Simulation summary

Task: estimate the LAK ΔSCF on r²SCAN geometries result for an In atom (neighbours O at 2.05, 2.09, 2.11, 2.13 and 2.16 Å; nearest metal Zn at 3.07 Å; 2.3 Å from the defect) at an O vacancy (charge +2; the missing O was bonded to 3 In and 1 Ga; nearest metals In at 2.2 Å, In at 2.3 Å, Ga at 2.3 Å, In at 2.7 Å and In at 3.4 Å) in amorphous phase of InGaZnO$_4$ (270 K/ps quench) (remark: not checked against measurements; a learned potential made the glass; the structure isn't a minimum in HSE06; without the cell's charged background, about 0.2 eV higher per unit of positive charge).
Answer: core-electron binding energy shift ΔCEBE of In 3d from the In mean in the defect-free film 0.19 eV